Computed values

Q: What does DFT (r2SCAN) give for Ru15WTi16 [Fm-3m, #225]?
A: The shear modulus is 114 GPa and the Young modulus is 293 GPa.

Q: What does DFT (r2SCAN) give for TiCaTeO6 [P312, #149]?
A: The shear modulus is 54 GPa and the Young modulus is 139 GPa.

Task: estimate the DFT (r2SCAN) result for ScGe [Pnma, #62].
Answer: shear modulus 69 GPa and Young modulus 167 GPa

Task: estimate the r2SCAN+U result for La2CoGaO6 [R-3].
Answer: shear modulus 74 GPa and Young modulus 197 GPa

Q: What does r2SCAN+rVV10 give for Ra3SiO [Pnma, #62]?
A: The shear modulus is 20 GPa and the Young modulus is 51 GPa.

Q: What does DFT (r2SCAN) give for La13Nd6O28 [P-3m1]?
A: The shear modulus is 39 GPa and the Young modulus is 105 GPa.

Q: What does r2SCAN+rVV10 give for CO2 [I-42d]?
A: The shear modulus is 139 GPa and the Young modulus is 325 GPa.
When CO2 (solid, Pa-3) is measured, the Young's modulus is 13.12 GPa (80 K).

Q: What does r2SCAN+U give for TiMn2NiO6 [R-3, #148]?
A: The shear modulus is 85 GPa and the Young modulus is 222 GPa.

Q: What does DFT (r2SCAN) give for Zr2NaN3 [C2/m, #12]?
A: The shear modulus is 132 GPa and the Young modulus is 316 GPa.

Task: estimate the DFT-PBEsol result for Hf3ScC4 [Pm-3m, #221].
Answer: shear modulus 162 GPa and Young modulus 393 GPa

Task: estimate the DFT (r2SCAN) result for Al6CON4 [P21, #4].
Answer: shear modulus 117 GPa and Young modulus 293 GPa

Q: What does DFT (r2SCAN) give for Hf2O3S [P21/c, #14]?
A: The shear modulus is 90 GPa and the Young modulus is 226 GPa.

Q: What does r2SCAN+rVV10 give for Ca3GeSe3S [Pmn21, #31]?
A: The shear modulus is 36 GPa and the Young modulus is 87 GPa.

Task: estimate the r2SCAN+rVV10 result for SbSO4F3 [P213, #198].
Answer: shear modulus 13 GPa and Young modulus 24 GPa

Q: What does DFT (r2SCAN) give for CdAl2SiP4 [Pmn21]?
A: The shear modulus is 46 GPa and the Young modulus is 118 GPa.

Task: estimate the DFT (r2SCAN) result for ScCoGa5 [P4/mmm].
Answer: shear modulus 60 GPa and Young modulus 151 GPa